{"compound": "reorganized amorphous SiO2 surface with free OH sites after HCl adsorption to a coverage of 4.1 nm⁻²", "system": "1.45 nm² cell", "method": "r²SCAN+rVV10", "remark": "a rebuilt layer, which a real surface needn't reach; one patch of a glass that a learned potential made", "Bader charge state (average net charge) of newly added H attached to 1 O [e]": 0.63, "mean H-O bond distance for added H coordinated to 1 O [Å]": 0.970}
{"compound": "α-AlF3(01-12) decorated with a single added AlF3 unit", "system": "reaction Al(acac)3* → Al(acac)3(g) at the added Al atom (originally bonded to 5 F), 1.92 nm² cell", "method": "r²SCAN+rVV10", "remark": "not checked against measurements; a state may be metastable; crowded by its periodic images", "energy to desorb the etch product [eV]": 3.86}
{"compound": "O vacancy near the interface of monoclinic-phase HfO2(001) on an amorphous SiO2 layer", "system": "1.7 Å into the monoclinic HfO2 from interface 2, at a site bonded to 3 Hf", "method": "TASK", "remark": "one site in one model; the same calculation in HSE06 missed its lab check", "E_t − E_V (+1/0, m-HfO2) [eV]": 3.82, "E_t − E_V (0/-2, m-HfO2) [eV]": 5.22}
{"compound": "dimerized Si(100) (2×1) with a monolayer of F, one on each dimer atom", "system": "surface Si atom (bonded to 3 Si, and to Cl of the adsorbate; 1.5 Å below the adsorbate-free surface's top heavy atom) beside reacted ZrCl4 (split into Cl3FZr (with F from the slab, on F) and Cl (on Si)), coverage 0.85 per nm²", "method": "r²SCAN ΔSCF on r²SCAN+rVV10 geometries", "remark": "its lab check passed, but had no case like this; other products may be lower", "Si 2p3/2 binding energy (referenced to the vacuum level of the adsorbate-free surface, calibrated to one measured line) [eV]": 106.37, "Si 2p3/2 binding energy shift relative to the substrate peak [eV]": 0.83, "initial-state part of BE(Si 2p3/2) − BE(substrate Si 2p3/2) [eV]": 0.57, "final-state term of ΔE_B(Si 2p3/2) relative to the substrate peak [eV]": 0.26}
{"compound": "4-layer WSe2 with AbA BcB CaC AbA stacking", "system": "sites lettered from the bottom, anions in capitals, doped by two symmetric gates, carriers at 300 K, atoms held fixed", "method": "rev-vdW-DF2", "remark": "not checked against measurements", "layer-resolved carrier fraction (layer 3 from the bottom, n_e = 1×10¹³ cm⁻²)": 0.25, "layer-resolved carrier fraction (layer 4 from the bottom, n_e = 1×10¹³ cm⁻²)": 0.09, "layer-resolved carrier fraction (layer 1 from the bottom, n_e = 3×10¹³ cm⁻²)": 0.30, "layer-resolved carrier fraction (layer 2 from the bottom, n_e = 3×10¹³ cm⁻²)": 0.31, "layer-resolved carrier fraction (layer 3 from the bottom, n_e = 3×10¹³ cm⁻²)": 0.24, "layer-resolved carrier fraction (layer 4 from the bottom, n_e = 3×10¹³ cm⁻²)": 0.15}
{"compound": "*HCN → *CN + *H on t-MoSi2(112) (tetragonal phase, Si-terminated)", "method": "harmonic transition-state theory on rev-vdW-DF2", "remark": "this method missed its lab check on barriers; the surface itself rearranges", "log10(k_f/s⁻¹) at 200 °C": 0.7, "log10(k_f/s⁻¹) at 300 °C": 3.0, "log10(k_f/s⁻¹) at 400 °C": 4.6}
{"compound": "Y-doped wurtzite Al0.75Sc0.25N with Y on 16.7% of cation sites", "system": "(0001) film at +2% biaxial strain, one quasi-random Al28Sc12Y8N48 cell", "method": "DFT (LDA)", "remark": "not checked against measurements", "a lattice parameter [Å]": 3.401, "unit-cell parameter c [Å]": 4.811}
{"compound": "Ru", "space_group": "Fm-3m, cubic", "system": "Al replacing Ru at the coherent twin interface with (111) twin plane", "method": "DFT (r2SCAN)", "remark": "this method missed its lab check; the reference site may not be converged", "Δγ per 1% of sites (dilute random solution estimate) [mJ/m²]": 4.7}
{"compound": "m-HfO2", "system": "Ir substitutional on Hf, net spin 3 μB at charge +2 and 2 μB at charge +1, in a metastable form at charge +1", "method": "HISS", "remark": "the spin is unsure; such values missed their lab check", "relaxation energy in charge state +2, from the equilibrium geometry of charge state +1 [eV]": 0.87, "S (q = +2, from the q = +1 geometry)": 19, "ħΩ (charge +2, +2/+1 configuration coordinate) [meV]": 38, "relaxation energy in charge state +1, from the equilibrium geometry of charge state +2 [eV]": 0.94, "S (q = +1, from the q = +2 geometry)": 21, "ħΩ (charge +1, +2/+1 configuration coordinate) [meV]": 37}
{"compound": "melt-quenched amorphous InGaZnO4 (quench rate 270 K/ps)", "system": "O atom (bonded to 1 Ga and 3 Zn; 3.77 Å from the defect) at an O vacancy holding one H (charge -1; as H on metal; the missing O was bonded to 2 In and 2 Ga; nearest metals Ga at 1.8 Å, Ga at 2.3 Å, In at 2.5 Å, Zn at 3.4 Å and In at 3.5 Å)", "method": "HSE06 on r²SCAN geometries", "remark": "such values missed their lab check; a learned potential made the glass; the structure isn't a minimum in HSE06; it may ionize in a larger cell; metals trap two of the electrons, and in HSE06 such forms are almost never as stable as charge +1; includes a lasting rearrangement of the glass", "C_Q (e²qQ/h) of ¹⁷O [MHz]": 1.56}
{"compound": "BN", "space_group": "F-43m", "system": "vacancy of B next to a vacancy of N, charge -1, spin 1/2, about Cs symmetry, nucleus: N with 4 B at 1.56 to 1.59 Å, 2.44 Å from the atom with the most spin", "method": "r²SCAN on HSE06 geometries", "remark": "in a test radical the isotropic part was over 25% off the all-electron value", "¹⁴N isotropic hyperfine coupling constant [MHz]": 7.52, "b(¹⁴N) in A∥ = a + 2b [MHz]": 2.33}
{"compound": "amorphous oxide with a metal composition of In:Ga:Zn = 2:1:3", "system": "O atom (bonded to 2 In, 1 Ga and 1 Zn; to 3 In and 1 Ga without the defect; 2.75 Å from the defect) at interstitial H (charge -1; as a hydroxyl; nearest metals Zn at 2.4 Å, Ga at 2.5 Å, In at 2.7 Å, In at 2.7 Å and In at 2.7 Å)", "method": "LAK on r²SCAN geometries", "remark": "such values missed their lab check; a learned potential made the glass; metals trap two of the electrons, and in HSE06 such forms are almost never as stable as charge +1; includes a lasting rearrangement of the glass", "C_Q (e²qQ/h) of ¹⁷O [MHz]": 3.84}
{"compound": "the reaction Hf(NH)* → Hf* + NH* on Hf/N-terminated HfN(100)", "method": "harmonic transition-state theory on optB88-vdW//rev-vdW-DF2", "remark": "the same calculation in rev-vdW-DF2 missed its lab check on barriers; the program warned about an electronic state", "log10(k_f/s⁻¹) at 200 °C": -12.0, "log10(k_f/s⁻¹) at 300 °C": -7.8, "log10(k_f/s⁻¹) at 400 °C": -4.8, "log10 of the reverse rate constant in s⁻¹ at 300 °C, per site at unit coverages": 10.1}
{"compound": "product complex of the gas-phase reaction Ru(EtCp)2 + Si(NH2)4 → Ru(NHSi(NH2)3)(EtCp) + EtCpH", "system": "singlet; second reactant: a molecular model of an amino group; surface modeled: silicon nitride; EtCpH: 1-ethylcyclopentadiene", "method": "PW6B95-D3(BJ)//ωB97X-D3(BJ)", "remark": "not checked against measurements", "H(298 K) − ΣH(free reactants, 298 K) [kJ mol⁻¹]": 163.0}
{"compound": "single Ru atom adsorbed on W(110) precovered with a (2×1) half monolayer of O in threefold hollows", "method": "rev-vdW-DF2", "remark": "the same calculation in r2SCAN+rVV10 missed its lab check on metal adatoms; the adatom is metastable, as it's lower once it enters or rearranges the surface", "adsorption energy referenced to the isolated gas-phase atom (negative if bound) [eV]": -5.481}
{"compound": "OH-covered wurtzite ZnO(10-10) with 3.0 terminal OH nm⁻², 3.0 bridging OH nm⁻² and 3.0 H2O nm⁻²", "system": "band of the antisymmetric O-H stretch of hydrogen-bonded OH2 bonded to Zn (4 modes per cell), 1.3 nm² cell", "method": "DFT-PBEsol", "remark": "such values missed their lab check in r2SCAN+rVV10", "intensity-weighted average harmonic wavenumber [cm^-1]": 2649}
{"compound": "gas-phase dissociation TaF4(OSiMe3) → TaF4 + OSiMe3", "method": "B2GP-PLYP-D3(BJ)//ωB97X-D3(BJ)", "remark": "not checked against measurements", "bond cleavage energy at 0 K [eV]": 5.68}
{"compound": "the gas-phase dissociative ionization e⁻ + Si(OMe)2(OiPr) → Si(OMe)(OiPr) + OCH3⁺ (rearranged) + 2 e⁻", "method": "PBE0-D3(BJ)//ωB97X-D3(BJ)", "remark": "not checked against measurements", "thermochemical threshold at 0 K [eV]": 10.13}
{"compound": "β-Si3N4(0001) with 6.0 NH2 and 6.0 NH per nm²", "system": "reaction Mo(CO)6 → Mo(CO)5* + CO (neutral ligand's displacement), 1.50 nm² cell", "method": "ωB97M-V//r²SCAN+rVV10", "remark": "not checked against measurements", "activation barrier relative to the adsorbed state [eV]": 1.36, "saddle-point energy relative to the separated reactants [eV]": 0.91, "E_a,rev (from adsorbed products) [eV]": 0.80, "E_a,overall incl. desorption (largest energy increase from any state to a later one) [eV]": 1.36}
{"compound": "the gas-phase reaction AlMe(OH)2 → Al(OH)2 + Me", "method": "a collision-limit estimate on PBE0-D3(BJ)", "remark": "not checked against measurements", "upper-limit estimate of log10(k_∞ / s⁻¹) at T = 200 °C": -19.7, "upper-limit estimate of log10(k_∞ / s⁻¹) at T = 300 °C": -13.2, "upper-limit estimate of log10(k_∞ / s⁻¹) at T = 400 °C": -8.6}
{"compound": "Cl at the Σ5 (210)[001] symmetric tilt boundary in body-centred cubic Mo", "system": "1.13 solute atoms per nm²", "method": "DFT-PBEsol", "remark": "the same calculation in r2SCAN missed its lab check", "lowest segregation energy E_seg,min with respect to the most stable solute site in bulk Mo (negative if bound) [eV]": -2.35}
{"compound": "a free-standing (111) film of 3 cation layers cut from monoclinic (P21/c) Hf0.5Zr0.5O2", "system": "Hf and Zr in alternate planes, with 4 × (O replaced by 2 F) on each face per 49 Å² cell", "method": "HSE06 on r²SCAN+rVV10 geometries", "remark": "this method missed its lab check; the k-mesh can miss a band edge", "ionization energy from the bulk VBM averaged over both surfaces [eV]": 10.82}
{"compound": "amorphous Al2O3 with 7.2 OH per nm²", "system": "reaction OH* + CF3C2H4SH → C3H4F3S* + H2O, 1.11 nm² cell, gas at 10 Pa", "method": "transition-state theory on rev-vdW-DF2//r²SCAN+rVV10", "remark": "this method missed its lab check on sticking probabilities; a lower path may exist; one patch of a glass that a learned potential made; the slab has a lower form", "activation energy of the reaction from the adsorbed state, from the local Arrhenius slope at 250 °C [eV]": 0.91, "lg(k/s⁻¹) for the reaction starting from the adsorbed state, 250 °C": 3.3, "log10 k_r (reverse reaction, k_r in s⁻¹) at 250 °C": 4.0, "lg of the reactive collision probability at the surface at 250 °C": -7.7}
{"compound": "isolated neutral P–Y atom pair", "system": "lowest electronic state found, relative to the separate atoms", "method": "scalar-relativistic MP2", "remark": "not checked against measurements", "interatomic potential at 2.2 Å [eV]": -3.156}